Calculated properties

At the PBEsol on HSE06 geometries level, the strontium–fluorine complex (Sr_Hf–F_O) in HfO2 (Pca21, No. 29) (charge 0, spin 1/2, on the O site with 3 Hf at a mean 2.10 Å, about C1 symmetry, nucleus: Hf with 7 O at 2.02 to 2.27 Å, 2.08 Å from the atom with the most spin) (remark: this charge is never the stable one; the electron may be partly the host's own) shows a net unpaired spin inside the atomic Voronoi polyhedron of -0.009 electrons.

According to RPBE at r2SCAN's lattice, the vacancy–nitrogen complex (V_In–N_O) in InGaZnO4 (P2/m, No. 10) (Ga and Zn ordered in rows, charge +1, C1 symmetry, local vibrational mode: the 2nd highest of 3 found about its light atoms, an asymmetric O-N-O stretch) (remark: its lab check passed, but had no case like this; the defect has a further local mode, which wasn't calculated) has a harmonic vibrational frequency of 786 cm^-1.

According to r2SCAN, the 18 non-hydroxyl O atoms (those within 4 Å of the defect) at an O vacancy holding two H (charge +2; as one H on metal and a hydroxyl; the missing O was bonded to 2 In and 1 Ga; nearest metals Ga at 1.8 Å, In at 2.3 Å, In at 2.9 Å, In at 3.7 Å and Ga at 3.7 Å) in amorphous In-Ga oxide (In:Ga = 1:1) (remark: not checked against measurements; a learned potential made the glass; without the cell's charged background, about 0.2 eV higher per unit of positive charge) has a mean initial-state chemical shift in O 1s binding energy with respect to the same sites in the defect-free host of 0.16 eV.

According to r2SCAN, an O atom (bonded to 2 Ga and 2 Zn at 1.87 to 2.37 Å) in amorphous Ga-Zn oxide (Ga:Zn = 2:1) (defect-free, quenched sample 8) (remark: such values missed their lab check; a learned potential made the glass) has a ¹⁷O quadrupole coupling constant (C_Q) of 4.03 MHz and an asymmetry η_Q of the quadrupole coupling tensor of 0.86.

At the HSE06 level, an N vacancy with added 2 H near the interface of pseudomorphic Al0.25Ga0.75N on GaN(0001) (1.0 Å into the Al0.25Ga0.75N from interface 1, the Ga face, (0001), of GaN against Al0.25Ga0.75N) (remark: one site in one model) shows a net spin magnetic moment in charge state +3 of 0.00 μB.

According to PBEsol on rescaled r2SCAN geometries, the As-O pair (As on Si's site and O off-centre on a vacant Ni site) in NiSi (Pnma) (MnP type structure, 96-site supercell, 4.28 Å apart, on lattice sites 3.93 Å apart, sharing no host neighbours, O beside 3 Si) (remark: not checked against measurements; may include binding to the vacancy beside O) has a binding energy (positive for attraction) of 0.018 eV.

According to harmonic transition-state theory on optB88-vdW//rev-vdW-DF2, Rh(CH2CHCH2)3* + O* → Rh(CH2CHCH2)2* + CH2CH(CH2)O* on Rh(211) (7.9 O/nm² precoverage) (supercell area of 1.78 nm²) (remark: the same calculation in rev-vdW-DF2 missed its lab check on clean surfaces' barriers; the layer rearranges into a higher form than its reference, and a lower one may exist; the barrier may be far too high, as the path may not begin at the reactant's lowest pose; the surface itself rearranges; only an estimate, as no saddle converged; may be too fast, as any rise to the separated fragments isn't counted) has a log10 of the forward rate coefficient in s⁻¹ per surface site at 200 °C, for unit coverages of the reactants of -9.9, a log10 of the forward rate coefficient in s⁻¹ per surface site at 300 °C, for unit coverages of the reactants of -5.7 and a log10 of the forward rate coefficient in s⁻¹ per surface site at 400 °C, for unit coverages of the reactants of -2.7.

According to binary-encounter-Bethe (BEB) theory on G0W0 levels//ωB97X-D3(BJ), gaseous GaMe3 (name: trimethylgallium (TMGa)) (remark: not checked against measurements) has an electron collisional ionisation rate coefficient in a Maxwellian plasma with kT_e = 2 eV of 3.2e-16 m³/s, an electron collisional ionisation rate coefficient in a Maxwellian plasma with kT_e = 3 eV of 2.6e-15 m³/s, an electron collisional ionisation rate coefficient in a Maxwellian plasma with kT_e = 5 eV of 1.8e-14 m³/s and an electron collisional ionisation rate coefficient in a Maxwellian plasma with kT_e = 10 eV of 9.2e-14 m³/s.

According to rev-vdW-DF2, the Sn_Si defect 3.4 Å beneath the Si/Ti-terminated (210) surface of TiSi (lattice constants b < c < a) (remark: this method missed its lab check on pure metals) has an impurity formation energy E_form for Sn in place of Si, relative to the elemental solids α-Sn and Si of 2.00 eV and an E_seg (vs. equivalent site 5.0 Å deep, negative when this site is preferred) of 0.11 eV.

According to ωB97X-D3(BJ), the protolytic elimination of HF from Ir(CH3O)F5 + CH3OH to form Ir(CH3O)2F4 in the gas phase has a length of the newly formed Ir–O bond in the first product of 1.88 Å, a MBO of the newly formed Ir–O bond in product 1 of 1.03, a q_Hirshfeld(Ir) in product 1 of 0.71 e, a H-F distance (new bond, second product) of 0.93 Å and a second-product Mayer bond order for the newly created H–F bond of 0.97.

At the PBEsol level, antipolar Pbca-ZrO2 with 6.25% of the host cations replaced by germanium and 6.25% by tin (fully relaxed Zr28Ge2Sn2O64 supercell, one special quasi-random structure) (remark: not checked against measurements) shows a min(a_pc, b_pc, c_pc) of 5.014 Å, a middle pseudocubic lattice parameter of 5.058 Å and a longest pseudocubic lattice constant of 5.218 Å.

At the HSE06 level, H_i near the a-HfO2/a-In2O3 interface (host a-In2O3, depth from interface 1: 2.3 Å, bonded neighbors: 1 O at q = +1, 2 In at q = -1) (remark: one site in one model; one charge is only metastable; includes a wider rearrangement of the stack; its depth differs with its charge; this method missed its lab check) shows a thermodynamic charge-state transition energy (+1/-1) measured from the valence band top of amorphous In2O3 of 3.50 eV, a (+1/-1) charge transition level below the CBM of amorphous In2O3 of -1.46 eV, a thermodynamic charge-state transition energy (+1/-1) measured from the valence band top of amorphous HfO2 of 3.76 eV and a (+1/-1) charge transition level below the CBM of amorphous HfO2 of 1.79 eV.

According to a mean-field microkinetic model on optB88-vdW//rev-vdW-DF2 (worse than guessing on published processes), three-step thermal ALD of Ni2Al3 with Ni(CH2CHCH2)2, AlCl3 and H2 pulses, in that order, on Al-terminated Ni2Al3(10-11) (doses: 10 Pa for 2 s then 100 Pa for 10 s then 100 Pa for 10 s, with 5 s purges) (remark: this model missed its lab check; growth from the precursor alone may be false; the precursor already loosens a ligand as it lands; the model has no sink for the precursor's carbon, so any that stays limits growth; saturation is unsure, as dense layers rebuild the surface; self-limited growth, off the film's composition, with solid C favoured) has a net Al deposition per ALD cycle at 400 °C of 0.021 atoms/nm² and a net Ni deposition per ALD cycle at 400 °C of 1.1 atoms/nm².

According to LDA, Ca-substituted wurtzite ZnO (8.33% cation-site substitution) ((0001) film, -2% biaxial strain, Zn44Ca4O48 SQS cell, homogeneous polarization switching via the h-BN-like structure) (remark: not checked against measurements) has a barrier height for polarization switching of 321.2 meV per formula unit, an energy difference between the reversed and initial states at fixed dopant positions of 0.1 meV per formula unit and a ferroelectric polarization P_s along c, half of the total reversal 2P_s of 93.1 μC/cm2.

At the r2SCAN ΔSCF on HSE06 geometries level, a Hf atom (bonded to 6 O at 2.08 to 2.19 Å; 2.2 Å from the defect's centre; 3.5 Å into the orthorhombic Hf0.5Zr0.5O2 from the interface) at an O vacancy (charge +1; spin moment 1 μB; 4.5 Å into the orthorhombic Hf0.5Zr0.5O2 from the interface) in a stack of Hf0.5Zr0.5O2 (orthorhombic, (100) orientation) on SiO2 (amorphous) (remark: atoms' shifts narrowly missed their lab check; one small model of the interface; the alloy is an ordered stand-in; the mean of any spin-split line; includes a move of the unpaired electrons, which photoemission may not show; the frozen core made Hf's shifts 21% too large in test molecules) shows a ΔBE Hf 4f vs. the mean reference line in pristine orthorhombic Hf0.5Zr0.5O2 of -0.01 eV.

According to RPBE, ZrO2 (Pca21, No. 29) (polar orthorhombic, axes b < c < a, uniaxial tension along [001], other stresses relaxed) has a true tensile stress at 1% strain of 3.02 GPa, a true tensile stress at 2.5% strain of 7.43 GPa, a true tensile stress at 3.8% strain of 10.8 GPa and a true tensile stress at 4.4% strain of 12.1 GPa.

According to r2SCAN-D4//ωB97X-D3(BJ), the gas-phase dissociative ionization e⁻ + Pt(vtms)(CO)2 → Pt(vtms)(CO) + CO⁺ + 2 e⁻ (vtms: vinyltrimethylsilane) (remark: not checked against measurements) has a 0 K thermochemical limit for the reaction of 15.41 eV.

At the HISS level, near-interface Cu_Ga plus H in an a-SiO2/a-InGaZnO4 stack (in the amorphous InGaZnO4, 2.8 Å away from interface 1) (remark: one site in one model; includes a wider rearrangement of the stack; not checked against measurements) shows an energy required to remove the H atom to a free neutral atom at fixed defect charge -1 of 2.68 eV, an energy required to remove the H atom to a free atom, with the Fermi level at midgap of amorphous InGaZnO4 of 4.35 eV and an energy required to remove the H atom to a free atom, with the Fermi level at the CBM of amorphous InGaZnO4 of 2.60 eV.

According to r2SCAN, 6.25 cat.% Gd + 3.12 cat.% Ge co-doped tetragonal Hf0.5Zr0.5O2 (P42/nmc) with compensating O vacancies on 1.56% of O sites (fully relaxed Zr15Hf14Gd2GeO63 supercell, one special quasi-random structure) (remark: the same calculation in r2SCAN+rVV10 missed its lab check) has an average clamped static dielectric constant of 40.1, an ε_min^S (static, smallest principal value) of 20.3, an intermediate principal component of the static permittivity tensor (clamped) of 47.6 and a highest principal component of the static clamped-strain permittivity of 52.2.

At the ωB97M-V/C-PCM//B3LYP-D4 level, the aqueous cleavage of the Ge-F bond of Ge(OH)3-F by F⁻ (3 additional explicit water molecules, 1 M etchant, associative mechanism) (remark: this method missed its lab check; the change with temperature is unreliable) shows a log10(k_Eyring/s⁻¹) per bond at 80 °C with 1 mol/L etchant of 7.8.

According to HSE06, the lanthanum–carbon complex (La_Al–C_O) in α-Al2O3 (charge -1, spin 1/2, about C1 symmetry, nucleus: Al with 5 O at 1.89 to 2.04 Å and 1 C at 1.96 Å, 1.96 Å from the atom with the most spin) (remark: the isotropic part lacks core polarization) has an isotropic component of the aluminum-27 hyperfine interaction of -25.1 MHz and a ²⁷Al anisotropic hyperfine constant b (A∥ = a + 2b) of 1.84 MHz.

At the r2SCAN level, S trapped at a vacancy of Al in ScAl (Pm-3m) (S next to 1 Al and 4 Sc) (remark: rough, from a coarse k-mesh) shows a relaxation volume ΔV_rel of 12.6 Å^3.

According to RPBE ΔSCF on r2SCAN+rVV10 geometries, a C atom (bonded to 3 H and C) of intact adsorbed acetic acid on bare Ta(110) (coverage 0.81 per nm²) (remark: at best metastable, as a reacted form is lower) has a C 1s core-level binding energy (CLBE, Fermi-level reference, aligned to one measured peak) of 285.48 eV.

At the RPBE//r2SCAN+rVV10 level, a rearranged amorphous SiO2 surface with free OH at an adsorbed HF coverage of 2.8 nm⁻² (1.45 nm² supercell) (remark: a rebuilt layer, which a real surface needn't reach; one patch of a glass that a learned potential made) shows a ΔV_vac relative to the unmodified surface, referenced to the bulk-like potential in the slab interior of 0.37 eV.